{"formula": "4H-SiC(000-1) that is otherwise covered with H", "case": "reaction SiH2Cl2(g) → SiH2Cl* + Cl* (dissociative adsorption) at two neighbouring top atoms (bare C and bare C), 0.98 nm² simulation cell", "xc": "r2SCAN+rVV10", "length of the new Si-C bond in the product [Å]": 1.87, "length of the new Cl-C bond in the product [Å]": 1.83}